Computed values

Formula & Space group & Case & Method & Remark & Calculated electronic band gap [eV] \\
\hline
MgCd$_{2}$STe$_{2}$(11-20) slab & P3m1 & 6.6 Å thick & HSE06 & - & 2.62 \\
BaAuSn(11-20) slab & P6$_{3}$/mmc & 9.4 Å thick & MS-PBEl & - & 0.00 \\
Pb2Sn2HgS5 & Cm & - & HSE06 & - & 1.03 \\
SrCuAs(11-20) slab & P6$_{3}$/mmc & 8.4 Å thick & HSE06 & - & 1.14 \\
Na$_{3}$LaCl$_{6}$(10-10) slab & R-3 & 8.1 Å thick & HSE12s & - & 5.89 \\
Sc$_{5}$Co$_{2}$In$_{4}$(100) slab & Pbam & 7.5 Å thick & HSE06 & - & 0.00 \\
Pd$_{5}$Ni & C2/m & - & LDA & - & 0.00 \\
Sr$_{3}$SeTe$_{2}$(001) slab & Immm & 13.8 Å thick & HSE06 & - & 2.24 \\
PbGe$_{2}$F$_{6}$(010) slab & C2/m & 6.9 Å thick & HSE06 & doubtful: the cells may differ in a second way, such as a distortion that only some of them made, so their differences needn't come from the stated change & 5.67 \\
ScCo$_{6}$Ge$_{6}$(10-11) slab & P6/mmm & 3.8 Å thick & HSE06 & - & 0.00 \\
Ti$_{3}$SnO$_{8}$ & P2 & - & evGW0@r2SCAN & - & 4.40 \\
ordered Ba$_{0.5}$Sr$_{0.5}$CuO$_{4}$ & P1 & - & SCAN & - & 1.12 \\
Cu$_{2}$HgGeS$_{2}$Se$_{2}$ & P1 & - & HSE06 & - & 0.79 \\
Ru$_{3}$Pt$_{5}$Al$_{8}$ & Pm-3m & - & HSE06 & - & 0.00 \\
LaAuSn(110) slab & F-43m & 12.2 Å thick & HSE06 & - & 0.00 \\
RbAlS$_{2}$(110) slab & Ama2 & 7.8 Å thick & HSE12+SOC & - & 3.85 \\
rutile molybdenum dioxide(101) slab & - & 7.8 Å thick & HSE06 & doubtful & 0.00 \\
CoAg$_{2}$Cu$_{2}$ & I4/mmm & - & PBEsol+DMFT & - & 0.00 \\
ordered In$_{0.25}$Ga$_{0.75}$P$_{0.25}$As$_{0.75}$(010) slab & P1 & 8.1 Å thick & PBEsol & - & 1.03 \\
SnPO3F & P21/c & sheet, 1 layer & HSE06 & - & 5.00 \\
Hf$_{2}$CuGe(001) slab & P2$_{1}$/m & 14.0 Å thick & HSEsol & - & 0.00 \\
RbH$_{2}$OF(010) slab & Pnma & 6.2 Å thick & HISS & - & 7.74 \\
RbNiBr3 & P63/mmc & (10-10) surface, 12.5 Å film & HSE06 & not the ground state & 3.39 \\
Zn$_{2}$Se$_{3}$O & Pn-3m & - & LDA & - & 0.00 \\
Rh$_{3}$In(001) slab & Pmmn & 9.5 Å thick & HSE06 & - & 0.00 \\
CaLaCo$_{4}$Ge$_{4}$(101) slab & P4/mmm & 14.8 Å thick & HSE06 & - & 0.00 \\
BaGdO2 & R-3m & (11-20) surface, 3.5 Å film & r²SCAN & - & 0.00 \\
Ca2Mg3Ir & P63/mmc & - & HSE06 & - & 0.00 \\
ordered Ba$_{0.5}$Sr$_{0.5}$AuAs & I-4m2 & - & HSE06 & - & 0.00 \\
Hg$_{3}$SeTe$_{2}$ & Cm & - & SCAN & - & 0.00 \\
Bi4 S1 Se1 Te1 & P2₁/m & - & HSE06+D3(BJ) & - & 0.00 \\
RaMnSbF(101) slab & P4/nmm & 8.2 Å thick & PBEsol & not the ground state & 0.00 \\